Calculated properties

Formula  Space group  System  Method  Remark  Energy relative to the unstrained structure [meV atom⁻¹]  ⟨σ∥⟩ (tension positive) [GPa]
tetragonal barium iron tantalate  P4/mmm, #123  -3% biaxial strain in the (001) plane  PET-OMat-S (machine-learned potential)  not the ground state  26.17  -10.60